DFT results

Within r²SCAN, interstitial H near the monoclinic HfO₂(001)/amorphous SiO₂ interface (2.3 Å into the monoclinic HfO2 from interface 2, bonded to 1 O at charge +1, bonded to 2 Hf at charge -1) (remark: one site in one model; a metastable level in HSE06; its depth differs with its charge; the same calculation in HSE06 missed its lab check) is found to have a transition level above valence band of monoclinic HfO2 (0/-1) of 1.55 eV.
Within r²SCAN, Fe on In's site at the antiphase boundary on (110) in InAs in F-43m (after sliding sideways from the ideal structure, charge 0) is found to have a Bader charge of Fe (on the site nearest the fault plane) of 0.68 e, a distance from Fe to its nearest atom (on the site nearest the fault plane) of 2.423 Å, a Bader charge of Fe (far from the fault) of 0.86 e, a distance from Fe to its nearest atom (far from the fault) of 2.461 Å and a relaxation volume (far from the fault) of -14.2 Å³.
Within HSE06, interstitial hydrogen in amorphous gallium zinc oxide (Ga:Zn = 2:1) (mean over 4 sites with 2 Ga around the site) (remark: a learned potential made the glass; not checked against measurements; in r2SCAN it would probably ionise first at some sites) is found to have a lowest single-hop barrier (charge -1, H moves among the metals) of 0.81 eV.
The band of the antisymmetric C-H stretch of CH3 bonded to Si (2 modes per cell) at the reacting site after the step N-H* + SiMe2(NMe2)2 → N-SiMe(NMe2)2* + CH4 on (0001)-oriented β-Si₃N₄ with 6.0 NH₂ and 6.0 NH surface species per nm² (1.5 nm² cell) was studied in r²SCAN+rVV10 (remark: such values missed their lab check in r2SCAN+rVV10; the product may have lower forms), where its harmonic wavenumber (intensity-weighted mean) equals 3084 cm-1, its anharmonic wavenumber (Morse estimate) equals 2955 cm-1 and its harmonic wavenumber with D in place of H equals 2278 cm-1.
a single Cu adatom on a pseudomorphic Ir monolayer on Cu(111) was studied in transition-state theory on r²SCAN+rVV10 (remark: not checked against measurements; a lower route may have been missed; probably depends on the cell's size; the program warned about an electronic state; the added element's arrangement is assumed; the prefactor is assumed, and may be tenfold off), where its rate per path of hopping in the easiest direction (25 °C) equals 1.4e+07 s⁻¹, its rate per path of hopping in the easiest direction (100 °C) equals 2.3e+08 s⁻¹, its rate per path of hopping in the easiest direction (250 °C) equals 6.5e+09 s⁻¹ and its rate per path of hopping in the easiest direction (400 °C) equals 4.4e+10 s⁻¹.
Within LAK on r²SCAN geometries, interstitial H (charge 0; as H on metal; nearest metals Zn at 1.8 Å, Zn at 1.9 Å, Zn at 2.4 Å, In at 2.6 Å and In at 2.9 Å) in a-In-Zn-O (cation ratio In:Zn = 2:1) (remark: not checked against measurements; a learned potential made the glass; the structure isn't a minimum in HSE06; this form is never the stable one in HSE06) is found to have a standard deviation of the whole ESR pattern from In, Ga and H hyperfine splittings of 17.3 mT, a standard deviation of the whole ESR pattern from In, Ga and H hyperfine splittings (without the nucleus that adds most) of 9.4 mT and a participation ratio of the spin (as a share of a cell of about 170 atoms) of 0.041.
monoclinic (P21/c) Hf0.5Zr0.5O2 with Fe on 12.5% of the cation sites and compensating vacancies on 3.12% of the O sites (stress-free, one quasi-random Hf14Zr14Fe4O62 cell) was studied in PBEsol (remark: not checked against measurements), where its energy relative to the polar Pca21 phase equals -52.0 meV per formula unit.
Within transition-state theory on rev-vdW-DF2//r²SCAN+rVV10 (no better than guessing on published processes), the initial uptake of tricarbonyl(trimethylenemethane)ruthenium after the inhibitor benzenethiol (100 Pa; a full layer wherever it stays) on bare Ru(0001) versus amorphous SiO2 with 4.1 OH per nm² (precursor at 10 Pa) (remark: this method missed its lab check on sticking probabilities; first steps on ideal surfaces, not a film's selectivity; one patch of a glass that a learned potential made; the limits are for a further step that takes 1 s or no time; the reference surface relaxed to a lower form; the slab has a lower form; this approach missed its lab check on selectivity; uptake on Ru(0001) is rough) is found to have a lower limit of log10 of the uptake rate on Ru(0001) over that on SiO2 (250 °C) of -4.5, a lower limit of log10 of the uptake rate on Ru(0001) over that on SiO2 (350 °C) of -3.6, a upper limit of log10 of the uptake rate on Ru(0001) over that on SiO2 (250 °C) of -2.1 and a upper limit of log10 of the uptake rate on Ru(0001) over that on SiO2 (350 °C) of 0.4.